Compound; Space group; System; Method; Remark; Result
acid dissociation [Al(OH)(H2O)5]²⁺ ⇌ [Al(OH)2(H2O)3]⁺ + H2O + H⁺ in water; -; -; r²SCAN-D4/SMD//B3LYP-D4 with no outer waters and a literature proton hydration energy; "the same calculation in ωB97M-V/SMD missed its lab check; the method's mean absolute error on like measurements is 4.0 log units"; pK_a at 25 °C 0.9
gaseous RhCp(thf); -; name: (cyclopentadienyl)(tetrahydrofuran)rhodium; B2GP-PLYP-D3(BJ)//ωB97X-D3(BJ); the singlet is spin-contaminated, so the true gap is probably about twice this; singlet–triplet splitting ΔEST (singlet minus triplet, no ZPE) 0.26 eV
amorphous HfO2 on amorphous Al2O3; -; "Hf atom (bonded to 1 H at 1.98 Å and 6 O at 2.03 to 2.30 Å; bonded to the added H; 5.7 Å into the amorphous HfO2 from the interface) at interstitial H (charge -1; 4.2 Å into the amorphous HfO2 from the interface) in a stack"; HSE06 ΔSCF; "atoms' shifts narrowly missed their lab check; one small model of the interface; includes a wider rearrangement of the stack; the frozen core made Hf's shifts 21% too large in test molecules"; Hf 4f core-electron binding energy shift (ΔCEBE), zeroed at the interior average of the amorphous HfO2 film without the defect -0.57 eV
Zn at the (20-21)[1-210] symmetric tilt grain boundary in hcp Ru; -; one solute atom per 0.72 nm²; RPBE; only its sign in r2SCAN was checked against measurements; ΔW_sep per solute atom (Rice-Wang), as-cleaved solute site, negative for embrittlement -0.74 eV
the gas-phase reaction W(CO)5(NMe3) → W(CO)5 + NMe3; -; -; ωB97M(2)//PBE0-D3(BJ); this method missed its lab check; bond dissociation enthalpy at 298 K 162.4 kJ mol⁻¹
diamond (C); -; vacancy-mediated gallium diffusion on the carbon sublattice, path: the lowest for long-range travel, charge -2; PBEsol; depends on the cell's size; diffusion barrier 7.90 eV
Rh on Ta's site in amorphous Ni50Ta50; -; mean over sites; r²SCAN; "not checked against measurements; a learned potential made the glass; only 2 sites gave a value; sites were chosen for an easy hop of the host's atom"; "solute–vacancy binding energy for an adjacent Ta vacancy (positive = attraction) -0.44 eV; ΔE‡ for the hop into a neighboring Ta vacancy 0.61 eV"
OH-terminated amorphous SiO2 (4.1 OH nm⁻²); -; "reaction O-H* + Hf(MeCp)2Me(OMe) → O-Hf(MeCp)2Me* + MeOH (Hf(MeCp)2Me(OMe) = methoxo(methyl)bis(methylcyclopentadienyl)hafnium) at a full inhibitor layer of (dimethylamino)trimethylsilane (bound by SiMe3(NMe2) + H* → SiC3H9* + C2H7N; 2.8 per nm²), less one molecule per cell,, 1.45 nm² supercell, gas pressure 10 Pa"; transition-state theory on optB88-vdW//r²SCAN+rVV10; "not checked against measurements; an unconfirmed saddle; one patch of a glass that a learned potential made; the slab has a lower form; with estimated vibrations"; "Arrhenius parameter Ea for the rate constant from the adsorbed state at 250 °C 0.75 eV; log10 of the rate constant from the adsorbed state in s⁻¹ at 250 °C 3.6; lg(k_rev/s⁻¹), T = 250 °C 12.0; log10 of the fraction of impinging molecules that react at 250 °C -4.9"
B2 RhGa; Pm-3m; DFT-r2SCAN optimised crystal structure; r²SCAN + Boltzmann transport with a constant relaxation time; "this method missed its lab check on Hall coefficients for a constant mean free path; the mean Hall coefficient's sign depends on the scattering that is assumed"; ordinary RH at 295 K (low-field limit, negative if electron-like) 0.631 ×10⁻¹⁰ m³/C
reaction AlCl3(g) → 1/2 [AlCl3]2(g); -; -; optB88-vdW//rev-vdW-DF2; this method missed its lab check, putting depositions too far uphill; "electronic energy change of the reaction, ΔE -0.65 eV; reaction Gibbs energy at 200 °C with all gaseous species at partial pressures of 1 bar -0.24 eV; reaction Gibbs energy at 300 °C with all gaseous species at partial pressures of 1 bar -0.16 eV; reaction Gibbs energy at 400 °C with all gaseous species at partial pressures of 1 bar -0.08 eV"
reaction Al(CH3CH(CH2)CH3)2(acac)* → Al(CH3CH(CH2)CH3)(acac)* + CH3CH(CH2)CH3* on Al-terminated RuAl(100); -; acac: acetylacetonate; RPBE//rev-vdW-DF2; this method puts whole depositions too far uphill; energy change of the surface reaction, each species adsorbed on its own -0.22 eV
Be-substituted wurtzite Al0.67Sc0.33N, 6.25% on cation sites, with 2.08% of N sites vacant to compensate; -; σ = 0, Al29Sc16Be3N47 SQS (one configuration), lowest path found for P reversal of 48 f.u., no constraint on the path; LDA; not checked against measurements; activation barrier for ferroelectric switching 49.4 meV per formula unit
gaseous Zn(NiPr2)⁺; -; cation of: (diisopropylamido)zinc; ωB97M-V//ωB97X-D3(BJ); "a ground state's spin is unsure; the ion is at best metastable"; ground state multiplicity M 3
monoclinic ZrO2; -; interstitial nitrogen atom, defect charge +2, C1 point symmetry; HSE06 at r²SCAN's lattice; -; average N–O bond length over 2 bonds to the defect N 1.348 Å
gaseous SiH2(nBu); -; name: butyldihydridosilicon; binary-encounter-Bethe (BEB) theory on Hartree-Fock orbitals with an ωB97M-V threshold; not checked against measurements; "total electron-impact ionization cross section at the peak 14.8 Å²; electron impact energy at maximum σ_ion 70 eV"
2H-WSe2; P63/mmc; chlorine substitutional on selenium complexed with the selenium vacancy, 2H polytype, at the measured lattice, charge -1, atom: W with 1 Cl at 2.45 Å, 4 Se at 2.49 to 2.60 Å and 1 W at 2.78 Å, 2.4 Å from the defect; r²SCAN; -; "net Bader charge on W in the ground state 0.92 e; change in W Bader charge relative to the perfect crystal -0.16 e"